The etch step (*O)3Si(OH) + H2O(g) + H2O(g) → (*O)2Si(OH)2 + *OH + H2O(g) (H2O breaking the Si-O back bond, with a second H2O as the proton's relay) on amorphous SiO2 with 4.1 OH per nm² (at a site where one Si atom starts bonded to O at 1.59, O at 1.61, O at 1.64, O at 1.65 Å, 1.45 nm² cell) was studied in ωB97M-V//r2SCAN+rVV10 with a CCSD(T) cluster correction (remark: not checked against measurements; one patch of a glass that a learned potential made; one site of one small amorphous model; the surface is metastable, as it has a lower form), where its co-adsorption energy of both molecules before reaction (negative if bound) equals -1.26 eV, its E_rxn, isolated reactants to isolated products equals -0.95 eV and its E(adsorbed products) − E(separated reactants) equals -1.62 eV.

The etch step (*Si)2(*SiH)Si(OH) + HF(g) + HF(g) → (*Si)(*SiH)SiF(OH) + *SiH + HF(g) (HF breaking the Si-Si back bond, with a second HF as the proton's relay) on Si(100)-(2×1), with one OH and one H on each dimer, and every OH on the same side of the row (1.18 nm² cell) was studied in ωB97M-V//r2SCAN+rVV10 (remark: not checked against measurements), where its co-adsorption energy of both molecules before reaction (negative if bound) equals -1.33 eV, its E_rxn, isolated reactants to isolated products equals -1.01 eV, its E(adsorbed products) − E(separated reactants) equals -1.30 eV and its energy of the desorbed gaseous product relative to its adsorbed state equals 0.28 eV.

Within RPBE//r2SCAN+rVV10, the etch step (*Ge)(*GeH)(*Si)SiH + HF(g) + H2O(g) → (*Ge)(*GeH)(*Si)SiF + H2(g) + H2O(g) (HF replacing H, with H2O as the proton's relay) on Si0.5Ge0.5(100)-(2×1), with one H on each dimer atom (at a site where one Si atom starts bonded to H at 1.49, Si at 2.36, Ge at 2.40, Ge at 2.45 Å, 1.22 nm² cell) (remark: not checked against measurements; one random arrangement of the alloy) is found to have a co-adsorption energy of both molecules before reaction (negative if bound) of 0.05 eV, an E_rxn, isolated reactants to isolated products of -0.87 eV, an E(adsorbed products) − E(separated reactants) of -0.78 eV and a total desorption energy of both volatile products of -0.09 eV.